Computed values

PtSn2S6, 2D slab; HSE06 hybrid DFT; ionization energy 7.03 eV
Ga5Al2SbAs6 (space group #160); SevenNet-0 (machine-learned potential); average volume per atom 24.6 Å^3/atom
Sn5Ge3O8 (space group Cm); DFT-LDA; electron effective mass 0.38 m0
PtNbS2Se2 (space group P3m1); DFT (PBE); DOS within ~0.2 eV of EF 0.631 states/eV per atom
ordered W0.5Mo0.5N (space group #164); r2SCAN meta-GGA (remark: doubtful: it includes the strain energy of another functional's geometry); heat of formation -0.39 eV atom⁻¹
Cd3BeS2Se2 (space group #35); DFT (PBEsol); bulk modulus B0 63 GPa
YGaInN3 (space group #156); PBE+rVV10L; electron effective mass 0.14 m0
ordered In0.5Ga0.5N (space group #156); DFT (PBE); unit-cell edge length a 3.398 Å; cell length c 22.25 Å; mass per unit volume 6.345 g/cm^3; mean nearest-neighbour distance 2.033 Å